First-principles data

LDA run on Ca2MgCu3Sn4 (C222, no. 21), Li incorporated on the Ca sublattice, site fraction 1/6 finished: DOS within ~0.4 eV of EF = 0.378 states/eV per atom
r2SCAN run on YScCSe(11-20) surface (P63mc, no. 186), 3.6 Å thick film finished: surface formation energy = 1.02 J m⁻²
r2SCAN run on ZrBi (P4/nmm), (001) surface, 6.3 Å film finished: mean nearest-neighbour distance = 3.044 Å, height difference between the highest and lowest nuclei in the film = 4.178 Å, shortest interatomic distance d_min = 3.044 Å
r2SCAN+D3(BJ)-ATM run on W2TiSi2C5 (R3m, no. 160) finished: DOS within ~0.4 eV of EF = 0.359 states/eV per atom
HSE06 run on Ba3Al2Sn2(100) surface (Immm, no. 71), 4.6 Å thick film (remark: doubtful: it includes the strain energy of another functional's geometry) finished: surface formation energy = 0.66 J m⁻²
PBEsol run on Sc4FeCo3, (100) film, about 9 Å thick ({110} on the underlying cubic axes), with Ir for the outermost Co finished: magnetic moment per atom = 0.16 Bohr magnetons per atom
HSE06 run on GaAl3As2Sb2 (P-4m2, no. 115), neutral Al antisite on the As site, 32-site supercell finished: theoretical maximum gap around the Fermi energy = 0.994 eV, theoretical HOMO-LUMO gap = 0.000 eV
vdW-DF2 run on Hf2Mn3Fe (P63/mmc, no. 194) finished: DOS within ~0.4 eV of EF = 1.165 states/eV per atom, spin polarisation in the vicinity of the Fermi level = 25.30 %, maximum local spin moment = 1.704 μB
PET-OMat-S (machine-learned potential) run on IrPt3(100) surface (P4/nmm, no. 129), 8.2 Å thick film finished: surface formation energy = 2.15 J m⁻²
r2SCAN run on CaNiGe (P4/nmm), (100) surface, 6.2 Å film finished: surface formation energy = 0.95 J m⁻²
HSE12s run on Mg2LaPt2 (P4/mmm, no. 123), neutral Mg vacancy, 30-site supercell finished: DOS within ~0.4 eV of EF = 0.425 states/eV per atom
LDA run on CaC2-type yttrium dicarbide(001) surface, 9.2 Å thick film finished: WF = 4.69 eV
optB86b-vdW run on PH4I (P4/nmm, no. 129), As incorporated on the P sublattice, site fraction 1/8 finished: theoretical maximum gap around the Fermi energy = 3.749 eV, theoretical HOMO-LUMO gap = 3.749 eV
HISS run on HfTi5C3N3 (P4mm, no. 99) finished: DOS within ~0.4 eV of EF = 0.238 states/eV per atom
rVV10 run on HfTiSSe3 (C2/m, no. 12) finished: DOS within ~0.4 eV of EF = 0.270 states/eV per atom
r2SCAN run on Ti5VPb2O (Cm) finished: volume = 16.2 Å³ per atom
TM run on Zr6RhSb2 (P31m, no. 157), neutral native Rh interstitial, 27-site supercell finished: DOS within ~0.4 eV of EF = 0.765 states/eV per atom
SevenNet-l3i5+D3(BJ) (machine-learned potential) run on Ba5SrTiO8 (Immm, no. 71) finished: heat of formation = -2.71 eV/atom
r2SCAN run on NbCrCo (Amm2, no. 38), neutral Cr vacancy (site 2 of 3), 36-site supercell finished: DOS within ~0.4 eV of EF = 1.170 states/eV per atom
r2SCAN+rVV10 run on ordered ReO3-type FeZrF6 finished: spin polarisation in the vicinity of the Fermi level = -100 %, maximum local spin moment = 3.652 μB
r2SCAN run on Zr3IrRh2Zn3 (P31m, no. 157), neutral Rh vacancy, 27-site supercell, all Δμ = 0 relative to the elemental phases finished: formation enthalpy = 2.61 eV
BEEF-vdW run on VW8 (I4/mmm, no. 139) (remark: doubtful: it includes the strain energy of another functional's geometry) finished: heat of formation = -0.03 eV/atom
r2SCAN run on Rb2MoBr5I (I4mm), neutral Mo vacancy, 36-atom cell, from the pure elements finished: formation enthalpy = 3.57 eV
r2SCAN run on Pu4SO3F4 (I-42m, no. 121) finished: magnetic moment per atom = 1.67 Bohr magnetons per atom